Computed values

- 6-layer WS2 multilayer stacked AbA BcB CaC AbA CaC AbA from the bottom up, stacking notation starts at the bottom, capitals mark anions: rev-vdW-DF2 with spin-orbit coupling (remark: not checked against measurements) average electrostatic potential at the atoms of layer 2 relative to those of layer 1 (layers numbered from the bottom) -51.7 mV, average electrostatic potential at the atoms of layer 3 relative to those of layer 2 (layers numbered from the bottom) -60.6 mV, average electrostatic potential at the atoms of layer 4 relative to those of layer 3 (layers numbered from the bottom) -59.7 mV, average electrostatic potential at the atoms of layer 5 relative to those of layer 4 (layers numbered from the bottom) 59.1 mV, average electrostatic potential at the atoms of layer 6 relative to those of layer 5 (layers numbered from the bottom) -67.9 mV
- amorphous indium-zinc oxide (1:1 In:Zn), In atom (bonded to 4 O; to 5 O without the defect; 2.54 Å from the defect) at an O vacancy (charge +2; the missing O was bonded to 1 In and 2 Zn; nearest metals Zn at 2.1 Å, Zn at 2.1 Å, In at 2.5 Å, In at 3.4 Å and Zn at 3.5 Å): r²SCAN (remark: not checked against measurements; a learned potential made the glass; without the cell's charged background, about 0.2 eV higher per unit of positive charge; with the core hole its sign may differ) In 1s XPS binding energy shift (initial-state approximation) referenced to the mean of all In sites in the defect-free film -0.04 eV, In 1s binding energy shift in the initial-state approximation, relative to the same atom without the defect 0.11 eV
- HfO2 (space group Pca21), Si on Hf's site next to interstitial H, charge 0, spin 1/2, about C1 symmetry, nucleus: Si with 3 O at 1.64 to 1.66 Å and 1 H at 1.88 Å, part of the defect and with the most spin: HSE06 (remark: this charge is never the stable one; the electron may be partly the host's own; the isotropic part lacks core polarization) Fermi-contact hyperfine coupling a for silicon-29 -1119 MHz, ²⁹Si anisotropic HFCC A_aniso (A∥ = A_iso + 2A_aniso) -56.7 MHz
- ZrC (zirconium(IV) carbide) (space group Fm-3m), Os in solid solution, element-rich limits at μi = μi(pure element) or where a vacancy formation energy reaches zero, other compounds neglected: r²SCAN (remark: this method missed its lab check) equilibrium activation energy for diffusion by the C vacancy mechanism, relative to its most stable site (Zr-rich limit) 4.28 eV, equilibrium activation energy Q for diffusion via C vacancies in the C-rich limit, measured from its lowest-energy site 7.71 eV
- zinc-blende GaP (space group F-43m), Ti on Ga's site, charge -1, spin 1, about Td symmetry, nucleus: Ti with 4 P at 2.45 Å, part of the defect and with the most spin: DD-PBE0 on HSE06 geometries (remark: not checked against measurements) nuclear quadrupole coupling constant CQ of ⁴⁷Ti 0.00 MHz
- a parallel bilayer of CdI2-type ZnBr2 in AbC BcA stacking, sites lettered from the bottom, anions in capitals: rev-vdW-DF2 (remark: not checked against measurements) interlayer shear mode of rigid layers 12.9 1/cm, wavenumber of the rigid-layer breathing mode 28.3 1/cm
- zinc-blende aluminium arsenide (space group F-43m), C_As–Te_As pair, charge 0, Cs symmetry, atom: the defect's C, with 4 Al as neighbours: r²SCAN (remark: further local modes may be missing) highest local vibrational mode (LVM) frequency with only this atom allowed to move 595 1/cm, ν̃_E (intermediate-stiffness axis, all other atoms fixed) 566 1/cm, ν̃_E (softest axis, all other atoms fixed) 560 1/cm
- surface-fluorinated monoclinic ZrO2(-111) (F coverage: 18.0 atoms/nm²), reaction Zr* + 4 F* + 4 Hhfac(g) → Zr vacancy + Zr(hfac)4(g) + 4 HF(g) at a top Zr atom (originally bonded to 6 F; already out on the surface, 6.4 Å from its lattice site), on a reconstructed surface, cell area 1.33 nm²: rev-vdW-DF2//r2SCAN+rVV10 (remark: r2SCAN+rVV10 missed its lab check on which materials etch; the last uptake includes an O atom's return to its site; the surface has many rebuilt forms, and lower ones may exist; the surface is metastable, as it has a lower form) energy change of the overall reaction per etched atom 1.81 eV
- reaction Ni(tmeda)Cl* → NiCl* + tmeda* on Ni/Si-terminated NiSi(010) (axes b < a < c), tmeda: tetramethylethylenediamine: RPBE//rev-vdW-DF2 (remark: this method puts whole depositions too far uphill; may include a sideways shift of the top layer, which this method favours) reaction energy at infinite separation of the adsorbed species 0.23 eV
- short-circuited Ir(110)/ZrO2(001)/Ir(110) capacitor with a monoclinic (P21/c) film, 8 cation planes thick, clamped to the polar phase's lattice, twofold axis a along the polar phase's long axis, fcc Ir strained to fit the film, abrupt single-domain model, at the wider of its two interfaces: r2SCAN+rVV10 (remark: not checked against measurements) interlayer spacing between the last cation layer of the film and the first electrode layer 2.65 angstrom, corrugation of the electrode plane nearest the film 0.12 angstrom, area-normalized Bader charge of the adjacent half-electrode -0.09 e/nm², mean Bader charge on the outermost oxygen atoms of the film -1.19 e, maximum height of the film's O atoms above its outermost cation plane 1.01 angstrom
- baddeleyite (zirconium(IV) oxide), C_O–Ta_Zr pair, charge 0, spin 1/2, on the O site with 4 Zr at a mean 2.21 Å, about C1 symmetry, nucleus: Zr with 6 O at 2.04 to 2.29 Å and 1 C at 2.35 Å, 2.35 Å from the atom with the most spin: DD-PBE0 on HSE06 geometries (remark: this charge is never the stable one) integrated spin magnetization in the atom's Voronoi volume 0.078 electrons
- thermal atomic layer deposition of ruthenium on Ru(0001) with (ethylbenzene)(1,3-butadiene)ruthenium (EBBDRu) as the precursor and NH3 as the co-reactant, doses: 10 Pa for 2 s then 100 Pa for 10 s, with 5 s purges, PhEt: ethylbenzene: a mean-field microkinetic model on rev-vdW-DF2 (worse than guessing on published processes) (remark: this model missed its lab check; the precursor already loosens a ligand as it lands; the model has no sink for the precursor's carbon, so any that stays limits growth; self-limited growth, with solid C favoured) net Ru GPC at 400 °C 1.0 atoms/nm²
- ordered Ga0.75Al0.25P (space group P-43m), point defect Cr_Ga, ordered alloy: r²SCAN QTAIM charge of the Cr atom with the defect in the +1 charge state 1.14 e, QTAIM charge of the Cr atom with the defect in the 0 charge state 1.12 e, QTAIM charge of the Cr atom with the defect in the -1 charge state 1.02 e, QTAIM charge of the Cr atom with the defect in the -2 charge state 0.84 e
- ZrSiO4 (zirconium(IV) silicate) (space group I41/amd), Al_Si–P_Si pair, charge +1, spin 1/2, about Cs symmetry, nucleus: Al with 4 O at 1.71 to 1.81 Å, part of the defect, 1.81 Å from the atom with the most spin: r2SCAN on HSE06 geometries (remark: the isotropic part lacks core polarization) ²⁷Al isotropic hyperfine coupling constant -22.9 MHz, ²⁷Al anisotropic hyperfine constant b (A∥ = a + 2b) 1.11 MHz
- rutile germanium(IV) oxide (space group P42/mnm), point defect Y_Ge, net charge 0, electron spin 1/2, roughly Cs local symmetry: DD-PBE0 on HSE06 geometries net unpaired spin on all germanium atoms combined -0.02 electrons, net unpaired spin on all oxygen atoms combined 1.03 electrons, net unpaired spin on all yttrium atoms combined -0.01 electrons
- SiMe3Cl adsorbed on GaN(10-10), with one F on each top Ga and one H on each top N, associative (non-dissociative) adsorption at 1.01 nm⁻²: HSE06-D3//r2SCAN+rVV10 (remark: not checked against measurements; at best metastable, as a reacted form is lower in r2SCAN+rVV10) ΔE_ads (negative means binding) -0.72 eV
- amorphous indium-zinc oxide (1:5 In:Zn), O atom (bonded to 2 In and 2 Zn; 3.33 Å from the defect) at interstitial H (charge +1; as a hydroxyl; nearest metals Zn at 2.4 Å, Zn at 2.6 Å, Zn at 2.6 Å, Zn at 2.8 Å and Zn at 2.9 Å): r²SCAN (remark: such values missed their lab check; a learned potential made the glass; includes a lasting rearrangement of the glass) C_Q(¹⁷O) -1.90 MHz, quadrupole asymmetry parameter η 0.47
- hydroxylated α-Al2O3(0001), with 15.3 bridging OH per nm², adsorbed product of the step O-H* + GaMe3 → O-GaMe2* + CH4, coverage 0.73 per nm²: r2SCAN on r2SCAN+rVV10 geometries (remark: the product may have lower forms) vacuum-level shift upon adsorption (vs. the adsorbate-free surface) 0.55 eV
- 2×1 reconstruction of clean Si0.5Ge0.5(001), band of the symmetric C-H stretch of CH3 bonded to Si (one mode per cell) at the reacting site after the step SiH3CH3(g) → SiH2CH3* + H* (at the two atoms of one dimer (bare Si and bare Si)), 2.5 nm² surface cell: rev-vdW-DF2 (remark: not checked against measurements; the product may have lower forms) infrared intensity I⊥ (per cell, field perpendicular to the surface plane) 0.1 km/mol
- substitutional S at a site 0.7 Å below the Mo(111) surface, off-site relaxation of S: RPBE on rescaled rev-vdW-DF2 geometries (remark: the same calculation in rev-vdW-DF2 missed its lab check on pure metals) S_Mo defect formation energy with chemical potentials from gas-phase H2S minus H2 for S and the elemental solid for Mo -0.99 eV, energy of segregation from the corresponding site 5.2 Å deep to this site (negative if favorable) -2.96 eV
- Se vacancy with added 2 H near the interface of amorphous Al2O3 on monolayer WSe2, 1.6 Å from interface 1, on the WSe2 monolayer side: HISS (remark: one site in one model; includes a wider rearrangement of the stack; the same calculation in HSE06 missed its lab check) +2/+1 transition energy above the valence-band top of single-layer WSe2 0.27 eV, +1/0 transition energy above the valence-band top of single-layer WSe2 1.33 eV, 0/-1 transition energy above the valence-band top of single-layer WSe2 1.10 eV, 0/-2 transition energy above the valence-band top of single-layer WSe2 1.29 eV, -1/-2 transition energy above the valence-band top of single-layer WSe2 1.49 eV
- B at the coincidence interface of Mo(110) with β-Si3N4(0001), one solute atom per 1.05 nm², matched at 15:2 surface cells, rotated by 19.5°, Si3N4 strained by 3.6% and 1.5%: RPBE (remark: the same calculation in r2SCAN missed its lab check; an idealized interface, with no sites tried inside the Si3N4; the fracture surfaces are metastable) Rice-Wang ΔW_sep per solute, solute retained on the cleaved Mo surface (< 0 embrittling) 0.31 eV
- clean rutile TiO2(110), ordered monolayer of the phosphonic acid C12H11O3P (R-PO(OH)2 → RPO3H* + H*, R = biphenyl-4-yl, H* on a surface anion), grafting density 5.23 molecules/nm², 2 per simulation cell: rev-vdW-DF2 (remark: this kind of calculation missed its lab check; sensitive to the slab's thickness; such changes were mostly too negative; not every molecule is bonded to the surface; protons moved, so the layer isn't quite the equation's product) work function shift relative to the uncoated surface, from the vacuum potential step in the absence of band bending -1.79 eV
- H12Si108 model of a-Si:H with 10% H, reaction Si-H + CH3OH → Si-OCH3 + H2 of one molecule with one Si-H bond, one typical site, bond length 1.5 Å, first shell of attacked Si: H 1.50 Å, Si 2.33 Å, Si 2.35 Å, Si 2.48 Å, first shell of leaving H: 1 Si: r2SCAN+rVV10 (remark: a learned potential made the glass) calculated band gap at Γ of the host cell before the molecule is added 1.17 eV, calculated zone-center band gap of the supercell with the intact molecule next to the reaction site 1.17 eV, calculated zone-centre energy gap of the cell at the product geometry 1.14 eV
- single interstitial Na atom in a-ZrB2, initial guess: largest voids, structure relaxed, mean across sites: r²SCAN (remark: this method missed its lab check; a learned potential made the glass; single hops understate the barrier to diffusion) migration barrier of the lowest-energy single hop, relative to its starting site 2.73 eV, solution energy at the saddle point of the lowest-barrier hop, relative to bulk Na 4.80 eV
- zinc-blende ZnSe (space group F-43m), Al on Zn's site, charge +1: PBEsol Al–Se distance to the 4 nearest Se neighbors 2.42 angstrom, spring constant along the Al–Se axis for each of the 4 nearest Se atoms 5.7 eV/Å²
- aqueous [Ag(C3H2O4)2]³⁻ ion, linear, singlet, ligand bound by 2 carboxyl O; ligand, in any protonation state: malonate: B3LYP-D4/C-PCM with no outer waters highest ν_harm 3126 1/cm
- hydroxylated α-cristobalite SiO2(101) (single silanols, 4.9 OH/nm²), Mo atom (in C6H18MoN3; bonded to 3 N, and to O of the surface) of the adsorbed product of the step O-H* + Mo(NMe2)4 → O-Mo(NMe2)3* + HNMe2, θ = 0.61 nm⁻²: r2SCAN+rVV10 (remark: the product may have lower forms) distance from Mo to its nearest bonded N neighbour 1.90 angstrom, largest bonded Mo–N distance 1.96 angstrom, d(Mo–O_surf) 1.92 angstrom, vertical distance above the highest heavy atom of the adsorbate-free surface 1.5 angstrom
- gaseous Co(acac)(CO), name: (acetylacetonato)(carbonyl)cobalt: ωB97M-V without VV10//ωB97X-D3(BJ) dipole moment 1.88 D
- WSi2 (tungsten silicide) (space group I4/mmm), self-supporting film (orientation (110), thickness 1.14 nm), slab of 5 atomic layers, ordered N adlayer (5.6 atoms/nm²) on the top surface, 300 K, transport along [1-1-1]: PBEsol on rescaled r2SCAN geometries (remark: not checked against measurements) ballistic conductance per unit width 6.58 G₀/nm, area-specific ballistic conductance G_bal/A 0.449 ×10¹⁵ S/m², specific ballistic conductance (G/A) divided by its bulk value 2.68, ratio of electrical conductivity to that of the bulk for a common constant relaxation time 1.13, ballistic conductance ratio G/G_clean (same crystallographic direction) 0.999
- pristine Ir(111) slab, band of the C-H stretch of CH3 bonded to N (the higher in wavenumber of 2 such; 2 modes per cell) at the reacting site after the step SiMe3* → SiMe2* + Me* (earlier: SiMe3(NMe2) dissociates at its bond to NMe2), 1.0 nm² surface cell: rev-vdW-DF2 (remark: the product may have lower forms) mean length of the bonds involved in the stretch 1.106 angstrom
- PF3-precovered (1.9 nm⁻²), Al-terminated RuAl(100) with adsorbed CH3, supercell area of 1.07 nm²: rev-vdW-DF2 nearest-neighbour C_ads–Al_surf distance 1.99 angstrom, length of the C–H bond in the adsorbed state 1.10 angstrom